bare Ru(0001), Hf(NO3)4 adsorbed on a full inhibitor layer of aniline (bound by aniline → C6H6N* + ½ H2; 1.9 per nm²), 1.57 nm² cell by r2SCAN+rVV10 → closest O···Ru contact, O of the molecule to Ru of the surface 2.10 angstrom, closest N···Ru contact, N of the molecule to Ru of the surface 2.15 angstrom, Δz of the precursor's Hf from the undisturbed layer's top heavy atom, positive above it 1.6 angstrom, net Bader charge of the adsorbed molecule -1.71 e